First-principles data

Q: What does N12-SX give for P substituting for O (site 3 of 6) in Bi2S3O12 (space group C2/c) (1 in 24)?
A: The calculated maximum gap around the Fermi energy is 2.519 eV, the calculated ε(lowest unoccupied) − ε(highest occupied) is 2.519 eV, the net spin magnetisation per cell is 1 μB and the maximum site-projected spin moment is 0.415 μB.

Q: What does r2SCAN give for Mg2Co2Si (space group P4/mbm, no. 127)?
A: The mean atomic volume is 14 Å³ per atom.